Calculated properties

crystal, system, method, remark, result
Si DB with N_2O backbonding near the Si4O5N2/Si(001) interface, "1.9 Å into the amorphous Si4O5N2 from interface 1, total charge 0, reaction: Si• + HF → Si-F + H", HSE06, "one path at one site in one model; the bonds that change differ from those named; the released atom ends up bonded, not free; may include a change elsewhere in the stack; not checked against measurements", "IS energy referenced to the separated reactants, neutral dangling bond and gas-phase HF -0.26 eV; energy of the transition state with respect to the neutral dangling bond plus free HF 0.83 eV; E(separated products) − E(separated reactants) -0.73 eV"
a Ge dangling bond (backed by three Ge) near the interface of SiO2 on Ge(001), "0.7 Å into the Ge from interface 1, total charge 0, reaction: Ge• + HF → Ge-F + H", HSE06, "one path at one site in one model; the released atom ends up bonded, not free; an end point may not be fully relaxed; not checked against measurements", "IS energy referenced to the separated reactants, neutral dangling bond and gas-phase HF -0.10 eV; energy of the transition state with respect to the neutral dangling bond plus free HF 1.76 eV; EFS − E(DB⁰) − E(HF, gas) 0.59 eV; E(separated products) − E(separated reactants) 1.42 eV"
"threefold-coordinated C atom on a top-layer Si site (three C neighbors, one dangling bond) near the polar 4H-SiC/SiO2 interface in model 4", "0.9 Å into the 4H-SiC from interface 1, the Si face, (0001), of 4H-SiC against SiO2, total charge 0, reaction: C• + HF → C-F + H", r2SCAN+rVV10, one path at one site in one model; not checked against measurements, "IS energy referenced to the separated reactants, neutral dangling bond and gas-phase HF -0.43 eV; energy of the transition state with respect to the neutral dangling bond plus free HF 2.01 eV; EFS − E(DB⁰) − E(HF, gas) 1.24 eV; E(separated products) − E(separated reactants) 1.34 eV"
N3≡Ga• dangling bond near the SiO2/GaN polar-face interfaces, "0.7 Å into the GaN from interface 1, the Ga face, (0001), of GaN against SiO2, total charge 0, reaction: among the atoms of Ga• + HF, a step that breaks N-Ga, Ga-F and O-H and forms Ga-H, Ga-F and Ga-O", LC-ωPBE, one path at one site in one model; not checked against measurements, "IS energy referenced to the separated reactants, neutral dangling bond and gas-phase HF -1.34 eV; EFS − E(DB⁰) − E(HF, gas) -0.05 eV; E(separated products) − E(separated reactants) 0.50 eV"
N3≡Ga• dangling bond near the SiO2/Al0.25Ga0.75N polar-face interfaces, "0.6 Å into the Al0.25Ga0.75N from interface 1, the metal face, (0001), of Al0.25Ga0.75N against SiO2, total charge 0, reaction: among the atoms of Ga• + HF, a step that breaks O-H and forms O-H", HISS, one path at one site in one model; the reactants have a lower arrangement; not checked against measurements, "IS energy referenced to the separated reactants, neutral dangling bond and gas-phase HF -1.05 eV"
a Si dangling bond (backed by two O and one Si) near the interface of SiO2 on Si0.75Ge0.25(110) strained to Si, "1.4 Å into the amorphous SiO2 from interface 1, total charge 0, reaction: Si• + HF → Si-F + H", r2SCAN+rVV10, one path at one site in one model; not checked against measurements, "IS energy referenced to the separated reactants, neutral dangling bond and gas-phase HF 0.05 eV; energy of the transition state with respect to the neutral dangling bond plus free HF 0.83 eV; EFS − E(DB⁰) − E(HF, gas) -0.90 eV; E(separated products) − E(separated reactants) -0.76 eV"
near-interface Si dangling bond with three O neighbours in SiO2/Si(001) (model 3), "3.6 Å into the amorphous SiO2 from interface 2, total charge 0, reaction: Si• + HF → Si-F + H", r2SCAN+rVV10, "one path at one site in one model; the released atom ends up bonded, not free; not checked against measurements", "IS energy referenced to the separated reactants, neutral dangling bond and gas-phase HF -0.59 eV; energy of the transition state with respect to the neutral dangling bond plus free HF 0.43 eV; E(separated products) − E(separated reactants) -1.10 eV"
a Si dangling bond (backed by three N) near the interface of Si3N4 on the polar faces of GaN, "5.1 Å into the amorphous Si3N4 from interface 2, the N face, (000-1), of GaN against Si3N4, total charge 0, reaction: Si• + HF → Si-F + H", LC-ωPBE, "one path at one site in one model; the start was held apart, and is no minimum; the path dips below its start; not checked against measurements", "IS energy referenced to the separated reactants, neutral dangling bond and gas-phase HF -0.13 eV"
near-interface Si dangling bond with three Si back-bonds at HfO2/Si(001), "0.6 Å into the Si from interface 1, the upper (001) face of Si against HfO2, total charge 0, reaction: among the atoms of Si• + HF, a step that breaks Si-Si, Hf-F and O-H and forms Si-F, Si-H and O-Hf", HSE06, one path at one site in one model; an end point may not be fully relaxed; not checked against measurements, "IS energy referenced to the separated reactants, neutral dangling bond and gas-phase HF -0.71 eV; E(separated products) − E(separated reactants) 0.62 eV"
a Ge dangling bond (backed by two O and one Ge) near the interface of GeO2 on Ge(001) (model 2), "1.1 Å into the amorphous GeO2 from interface 1, total charge 0, reaction: Ge• + HF → Ge-F + H", r2SCAN+rVV10, one path at one site in one model; an end point may not be fully relaxed; the path dips below its start; not checked against measurements, "IS energy referenced to the separated reactants, neutral dangling bond and gas-phase HF -0.41 eV"